Simulation summary

## Bi2MnGeS6 [R3, rhombohedral]
DFT (r2SCAN) results
energy separation to the next valence band of the same spin: 0.09 eV